First-principles data

At the PBEsol level, Hf5C4O in R-3m shows a ΔEf of -1.34 eV atom⁻¹.
At the rev-vdW-DF2 level, tetragonal Bi3Se3O2 in No. 139 shows a ΔEf of -0.77 eV atom⁻¹.
At the PBEsol level, hexagonal YMn3Ni2 in No. 191 (remark: not the ground state) shows a ΔEf of -0.04 eV atom⁻¹.
According to SCAN, tetragonal SrPtMnGe2 in No. 119 (remark: doubtful: it includes the strain energy of another functional's geometry) has a ΔEf of -0.76 eV atom⁻¹.